- BiBr₃ [C2/m, No. 12]: PBE+D3(BJ) formation energy -0.97 eV per atom [experiment: BiBr3 (P21/c): formation enthalpy = -264 kJ/mol]
- C11b Hf₂Cu, (110) facet, slab thickness = 8.8 Å: DFT (PBE) work function 4.05 eV
- SrCa₂F₆ [P-3m1, No. 164], (10-10) facet, slab thickness = 10.2 Å: DFT (PBEsol) ionization potential 7.26 eV
- ordered Ga₀.₂Al₀.₈As [Cm, No. 8]: r2SCAN+D4 (remark: doubtful) mean electron effective mass 0.33 electron masses
- PtNi₂Si₃ [P-4m2, No. 115]: DFT-LDA density of states within about 0.4 eV of the Fermi level 0.432 states/eV per atom
- CaMgO₄ [P2₁/c, No. 14], (001) facet, slab thickness = 5.2 Å: DFT (PBE) computed smallest direct gap 3.327 eV
- PdPtSiGe [Pmc2₁, No. 26]: LAK (remark: doubtful: it includes the strain energy of another functional's geometry) energy of mixing from PdPtGe2 and PdPtSi2 in the Pmc21 structure 10.77 meV/atom
- Ga₂Al₃As₄Sb [Cm, No. 8], Sn substitutional on Al (next to 3 As and 1 Sb), 1 out of 9: DFT (PBEsol) lattice constant a 7.150 Å, lattice constant b 4.127 Å, lattice constant c 16.90 Å, mean distance from the doped site to its 4 nearest neighbours 2.717 Å, change in volume per atom 2.208 %
- L12-ordered CoPd₃, (111) facet, slab thickness = 8.9 Å: DFT (PBE) surface energy 1.36 J/m²
- willemite-II Si3N4 [I-43d], Ga substituting for Si, 1 in 12: DFT (PBE) computed gap between filled and empty levels 0.000 eV
- Be5Sc [P6/mmm], neutral N interstitial, 36-atom cell: r2SCAN meta-GGA largest shift of a host atom 0.187 Å
- CuI [R3m, No. 160]: DFT (PBE) computed widest gap near the Fermi level 1.351 eV, computed gap between filled and empty levels 1.351 eV [experiment: CuI (sphalerite, F-43m): band gap = 3.06 eV (298 K)]